the aqueous reaction H3PO4 + Si(OH)3(OSi(OH)3) → Si(OH)3(OP(O)(OH)2) + Si(OH)4 (undissociated molecules at 1 mol/L in pure water, no explicit solvent) was studied in DLPNO-CCSD(T)/CBS//B3LYP-D4 plus ωB97M-V/SMD solvation (remark: checked against only a few measurements), where its Gibbs energy of reaction at 25 °C equals 7.5 kJ/mol. Within r²SCAN, an O atom (bonded to 2 In, 1 Ga and 1 Zn at 1.89 to 2.50 Å) in amorphous InGaZnO4 of low density (5.24 g/cm³) (defect-free, quenched sample 8) (remark: such values missed their lab check; a learned potential made the glass) is found to have a quadrupole coupling C_Q of ¹⁷O of 2.67 MHz and a field-gradient asymmetry η of 0.85. Al incorporated on the Si sublattice complexed with an interstitial H atom in α-quartz SiO2 (charge +1, spin 1/2, about C1 symmetry, nucleus: Al with 4 O at 1.66 to 1.83 Å, part of the defect, 1.76 Å from the atom with the most spin) was studied in PBEsol on HSE06 geometries (remark: HSE06, which gave the structure, may spread the hole too far; the isotropic part lacks core polarization), where its isotropic ²⁷Al hyperfine coupling a equals -19.2 MHz and its axial ²⁷Al hyperfine coupling b (A∥ = a + 2b) equals 0.54 MHz. Within r2SCAN on r2SCAN+rVV10 geometries, a Hf atom (in C12H33HfN4; bonded to 4 N, and to O of the surface) of reacted Hf(NEtMe)4 (turned into C12H33HfN4 (with H from the slab, on O)) on Si(100)-(2×1) with one OH and one H coadsorbed on each dimer in a non-alternating arrangement along the row (coverage 0.42 per nm²) (remark: other products may be lower; less sure, as electrons probably drifted into a level that the hole pulls down) is found to have a Bader charge of Hf (with the core hole, counting its charge) of 2.44 e and an adsorbate's gain of Bader electrons with the core hole (which overstates the charge transfer) of 0.24.